At the DFT-r2SCAN level, MgCd₃Se₃Te (Pmm2, #25) shows an a of 4.061 Å, a b-axis lattice constant of 5.750 Å, a cell length c of 8.157 Å, a density ρ of 6.329 g/cc, a mean NN distance of 2.817 Å and a distance from cadmium to the closest atom in its first coordination shell of 2.831 Å.

At the r2SCAN+D3(BJ) level, Y₃ScBi₄O₁₂ (Pm, #6) shows a calculated bandgap energy of 2.63 eV.